Simulation summary

Formula  Space group  Theory  Remark  DOS near EF (about ±0.4 eV) [states/eV per atom]
AlPtCoTi  Pmmm  r²SCAN  doubtful: the average over energy may be far from the value at the Fermi level itself, and can even change the other way  0.878